Simulation summary

InGa<sub>5</sub>Sb<sub>6</sub> (space group P-4m2) / DFT (r2SCAN) / E<sub>f</sub>: -0.2 eV/atom
YInNb<sub>2</sub>O<sub>8</sub> (space group P2) / DFT-LDA / directionally averaged hole effective mass (harmonic mean): 1.788 m_e
Ba<sub>2</sub>Nb<sub>2</sub>O<sub>7</sub> (space group C2/m), +3% uniaxial strain along [010], other dimensions held / DFT (PBEsol) / softest optical mode frequency at q = 0 (negative if unstable): 59.95 cm⁻¹ / ε<sub>∞</sub> (isotropic average): 3.289 / polarization-averaged long-wavelength refractive index: 1.814
Cs<sub>3</sub>RbSe<sub>2</sub> (space group P-4m2) / DFT (PBEsol) / calculated band gap: 1.7 eV
CsNaS (space group P4<sub>2</sub>/mmc) / PET-OMAD-S (machine-learned potential) / E<sub>f</sub>: -0.9 eV/atom
HfCoGe<sub>2</sub> (space group P4/nmm), +3% biaxial strain in the (110) plane / r²SCAN+rVV10 / average volume per atom: 16 Å³/atom
Ba<sub>4</sub>SnGe<sub>3</sub>O<sub>12</sub> (space group P1) / DFT (r2SCAN) / ε<sub>s</sub>: 13
CaZnP (space group C2/m), +3% uniaxial strain along [010] / HSE12s / softest optical mode frequency at q = 0 (negative if unstable): 123.4 cm⁻¹
Ta<sub>4</sub>Co<sub>3</sub> (space group P6/mmm) / PET-OMat-S (machine-learned potential) (remark: without LO-TO splitting) / maximum zone-center phonon frequency (no LO-TO splitting): 289 cm⁻¹
IrRu (space group I41/amd) / rev-vdW-DF2 / average volume per atom: 14 Å³/atom
AlB<sub>2</sub>P<sub>2</sub>As (space group I-4m2) / AM05 / average volume per atom: 15 Å³/atom
Sc2In2AlN5 (space group R3m) / r²SCAN+D3(BJ)-ATM / calculated band gap: 2.2 eV
MgInGaO4 (space group R3m), -3% biaxial strain in the (0001) plane / PBEsol on HSE06 bands+SOC / 300 K electron mobility averaged over x, y and z: 243.8 cm2/V·s / average in-plane electron mobility at 300 K (strain plane): 265.5 cm2/V·s / mobility of electrons along the normal to the strained plane at T = 300 K: 200.5 cm2/V·s
CaSr<sub>3</sub>S<sub>4</sub> (space group P4/mmm), +3% biaxial strain in the (100) plane, other dimensions held / hybrid DFT (HSE06) / calculated band gap: 3.5 eV
Ba<sub>2</sub>AuAs (space group R-3m) / DFT (r2SCAN) / theoretical density: 5.983 g/cm³ / average nearest-neighbor distance: 3.313 Å / a: 4.815 Å / c: 22.67 Å / shortest Au nearest-neighbor distance: 3.466 Å
As<sub>4</sub>Se<sub>3</sub>Te<sub>3</sub> (space group Cm), -2% biaxial strain in the (100) plane / r²SCAN+D3(BJ) / distance from Se to its farthest first-shell neighbor: 2.930 Å / ε<sub>zz</sub> (z normal to the (100) plane): 1.736 %
V<sub>4</sub>Au<sub>2</sub>CN (space group P-3m1) / PET-OMAD-S (machine-learned potential) / softest optical mode frequency at q = 0 (negative if unstable): 59.15 cm⁻¹
MgPb<sub>2</sub>Sn<sub>2</sub>S<sub>5</sub> (space group Imm2), on the lattice of MgPb2Sn2Se5 / hybrid DFT (HSE06) (remark: doubtful: the cells may differ in a second way, such as a distortion that only some of them made, so their differences needn't come from the stated change) / calculated band gap: 1.0 eV
CoIr<sub>2</sub>NiSi<sub>2</sub> (space group I-4) / DFT (r2SCAN) / E<sub>f</sub>: -0.4 eV/atom
ZrNiCuAl (space group F-43m) / DFT-LDA / average volume per atom: 14 Å³/atom
CoPt3 (space group Pm-3m), +1.5% biaxial strain in the (001) plane / DFT (PBEsol) / softest optical mode frequency at q = 0 (negative if unstable): 109.8 cm⁻¹
Cd<sub>3</sub>S<sub>2</sub>Se (space group C2) / rVV10 / maximum zone-centre phonon frequency ω<sub>max</sub> of the modelled cell: 277.3 cm⁻¹
GeIn<sub>2</sub>S<sub>2</sub>Te<sub>2</sub> (space group R3m) / vdW-DF3-opt2 / average volume per atom: 26 Å³/atom
ZnIn<sub>3</sub>PTe<sub>2</sub>Se<sub>2</sub> (space group P1) / DFT (r2SCAN) / electron effective mass: 0.12 m_e